Calculated properties

[r²SCAN] Pd8In2Se (P4/mmm): shear modulus μ = 51.3 GPa, tensile modulus = 138 GPa, lateral contraction ratio ν = 0.35, crystal density = 10.7 g/cm3, modulus of hydrostatic compression = 152 GPa, universal anisotropy index (5G_V/GR + KV/KR − 6) = 0.40
[r2SCAN+rVV10] C5H9N3S (P-1): shear modulus μ = 5.1 GPa, tensile modulus = 13.7 GPa, lateral contraction ratio ν = 0.33, crystal density = 1.35 g/cm3, modulus of hydrostatic compression = 11.5 GPa, universal anisotropy index (5G_V/GR + KV/KR − 6) = 11
[r²SCAN] CaRu(PO4)2 (C2/m): distance between the nearest phosphorus and oxygen atoms = 1.50 Å, distance between the nearest ruthenium and oxygen atoms = 1.93 Å, distance between the nearest calcium and oxygen atoms = 2.34 Å
[r2SCAN+rVV10] Y2Se (Cmcm) (remark: metallic, and in good metals electrons carry most of the heat): Pugh's ductility index (B/G) = 1.62, longitudinal sound velocity = 4.73 km/s, shear sound velocity = 2.75 km/s, mean sound speed = 3.05 km/s, θ_Debye = 301 K, minimal lattice thermal conductivity (k_min) = 0.62 W/m·K